Computed values

Calculations on the (11-20) surface of Si3C (P3m1) (8.4 Å film) with DFT (PBEsol) yield an electron affinity χ of 4.6 eV.
Calculations on CuCrF4(100) (Cmmm, #65) (10.1 Å thick) with DFT (PBEsol) yield a surface energy γ of 1.0 J/m^2.
With PET-OMAD-S (machine-learned potential), we obtain for PtSeTe(11-20) (P3m1, #156) (3.9 Å thick) a surface energy γ of 0.7 J/m^2.
With DFT (PBEsol), we obtain for In2GaAlSb4 (Cm, #8) a lattice constant a of 14.85 Å, a b lattice parameter of 4.473 Å, a length of lattice vector c of 7.732 Å, a crystallographic density Dx of 5.343 g/cm3, a ⟨dNN⟩ of 2.694 Å and a conventional unit-cell parameter β of 100.1 degrees.
Calculations on neutral Ge on the Si site in SnSiGe2 (R3m, #160) (28-atom simulation cell) with DFT-LDA yield a density of states N(E) averaged over approximately EF ± 0.4 eV of 0.091 states/eV per atom.
With DFT (PBE), we obtain for HfSnO4(010) (Cmmm, #65) (6.9 Å thick) a surface energy γ of 0.9 J/m^2.
Calculations on a neutral vacant Mo site in vacancy-ordered double perovskite Cs2MoCl6 (36-atom simulation cell) with r2SCAN meta-GGA yield a density of states N(E) averaged over approximately EF ± 0.4 eV of 0.646 states/eV per atom, a degree of spin polarisation around EF of 69.65 %, a net magnetic moment of the simulation cell (spin only) of 2 μB and a largest single-site spin moment (m_max) of 0.714 μB.
With r2SCAN meta-GGA, we obtain for a substitutional S impurity at the F site in CaF2 (Fm-3m, #225) (1 in every 16 substituted) a net magnetic moment of the simulation cell (spin only) of 1 μB and a largest single-site spin moment (m_max) of 0.511 μB.
Calculations on the (001) surface of ZrGeO4 (I41/a) (10.5 Å film) with DFT (PBEsol) yield an electron affinity χ of 3.8 eV.
Calculations on InGaAs2 (Amm2, #38) with DFT-LDA (remark: doubtful: it includes the strain energy of another functional's geometry) yield a formation energy of -0.3 eV atom⁻¹.
With PW91, we obtain for WC-type NbN a density of states N(E) averaged over approximately EF ± 0.2 eV of 0.116 states/eV per atom.
Calculations on GeHf4SnN8 (Pm, #6) with DFT (PBE) (remark: doubtful: the cell and its end members may not have kept one structure) yield an enthalpy of mixing ΔH_mix from the Pm end members GeSn5N8 and GeHf5N8 of 4.635 meV per atom.